{"formula": "BN", "sg": "F-43m", "case": "interstitial Ni, neutral", "xc": "r2SCAN", "remark": "rough, as a distortion around the defect is nearly unstable", "spring constant along the line from nickel to the 4th closest boron atom [eV/Å²]": 5.3}